SnF4(001), ligand transfer F* + TiCl4 → Cl* + TiFCl3, which hands Cl to a top Sn atom (originally bonded to 6 F; already with 1 Cl in place of as many F), 1.65 nm² cell
functional: r2SCAN+rVV10
remark: the saddle may be that of another motion
r(Cl-Sn) at the TS, bond formed: 2.54 angstrom
r(Ti-F) at the TS, bond formed: 1.92 angstrom
titanium-chlorine distance in the transition-state geometry, for the bond that breaks: 3.80 angstrom
fluorine-tin distance in the transition-state geometry, for the bond that breaks: 2.07 angstrom
lower bound on the barrier's imaginary frequency along the reaction coordinate at the transition state: 35 cm-1